DFT results

RPBE//r2SCAN+rVV10 predicts that the etch step (*O)2SiF2 + HCl(g) + H2O(g) → (*O)SiClF2 + *OH + H2O(g) (HCl breaking the Si-O back bond, with H2O as the proton's relay; once the site has reacted with 1 HF) on hydroxylated α-cristobalite SiO2(101) with 4.9 single silanols per nm² (1.63 nm² supercell) (remark: not checked against measurements; a proton is already shared or passed in the adsorbed state) has a combined adsorption energy of the two reactant molecules before reaction (negative = exothermic) of -0.35 eV.